rev-vdW-DF2 predicts that the H-transfer step from adsorbed CH2C(O)CHCCHC to the Ru(0001) surface, CH2C(O)CHCCHC* → CHC(O)CHCCHC* + H* (remark: this method missed its lab check) has a forward activation barrier from the adsorbed reactant of 0.81 eV.
rev-vdW-DF2 predicts that the band of the scissor of NH2 bonded to Si (2 modes per cell) at the reacting site before the step N-H* + SiH3(NiPr2) → N-SiH3* + HNiPr2 on β-Si3N4(0001) surface terminated with 6.0 NH2 and 6.0 NH per nm² (supercell cross-section 1.5 nm²) (remark: such values missed their lab check in r2SCAN+rVV10) has an intensity-weighted band center in the harmonic approximation of 1479 1/cm.
transition-state theory on r²SCAN+rVV10 predicts that the reaction SiH2CH3* → SiH* + CH4(g) (elimination from an adsorbed fragment; the group's CH3 leaves with one of its own H atoms) at two bonded surface atoms (Ge-SiH2CH3 and Ge-H) on Ge(110) surface with its remaining dangling bonds terminated by H (periodic surface cell, 1.36 nm²) (remark: not checked against measurements) has a base-10 logarithm of the rate constant (s⁻¹) at 300 °C, with the start of the path as the reference state of -10.5, a base-10 logarithm of the rate constant (s⁻¹) at 400 °C, with the start of the path as the reference state of -6.9 and a base-10 logarithm of the rate constant (s⁻¹) at 500 °C, with the start of the path as the reference state of -4.3.
DFT (PBEsol) gives iridium cluster (n = 2) on a monolayer WS2 support (prior to any reaction with the substrate) (remark: the same calculation in r2SCAN+rVV10 missed its lab check; rests on an intact structure that is metastable against reacting with the surface; the flat form isn't level) an energy of the heaped or upright form less the flat-lying form of 0.24 eV.
r²SCAN on r²SCAN+rVV10 geometries predicts that a surface Si atom (bonded to 3 O, and to F of the adsorbate; 1.5 Å below the adsorbate-free surface's top heavy atom) beside reacted SiF4 (split into F3Si (on O) and F (on Si)) on dried amorphous SiO2 surface with strained, exposed Si and a free OH density of 1.4 nm⁻² (surface concentration Γ = 0.69 nm⁻²) (remark: one small patch, and a learned potential made the glass; the surface is metastable, as it has a lower form; other products may be lower) has a ground-state QTAIM charge of Si of 3.24 e and a final-state Bader charge of Si, including the core-hole charge of 3.54 e.
r²SCAN-D4//ωB97X-D3(BJ) predicts that the bimolecular gas-phase insertion step SiH2 + ScBr3 → Sc(SiH2Br)Br2 (remark: the same calculation in ωB97M-V missed its lab check on transition metals' reaction enthalpies; the bond is only partly broken in the product) has a ΔH_r(T = 298 K) of -187.4 kJ mol⁻¹.
rev-vdW-DF2 predicts that SiCl2CH3* → CH3* + SiCl2* on the Si-terminated ZrSi2(021) surface (c < a < b) has a TS C···Si distance (bond cleavage) of 2.11 Å, a ν‡ (magnitude of the imaginary frequency, fixed slab) of 181 1/cm, a total net Bader charge of the adsorbed species in the TS geometry of -0.65 e and a zero-point energy contribution to the forward activation barrier of -0.07 eV.
r2SCAN meta-GGA gives an In atom (bonded to 5 O; 3.69 Å from the defect) at an O vacancy holding two H (charge 0; as two H on metals; the missing O was bonded to 1 In and 3 Zn; nearest metals Zn at 2.1 Å, Zn at 2.1 Å, Zn at 2.3 Å, In at 2.3 Å and Zn at 3.2 Å) in non-crystalline In-Zn oxide of metal composition In:Zn = 1:3 (remark: such values missed their lab check, which had only other elements; a learned potential made the glass) a C_Q (e²qQ/h) of ¹¹⁵In of 219 MHz and a quadrupolar asymmetry of 0.84.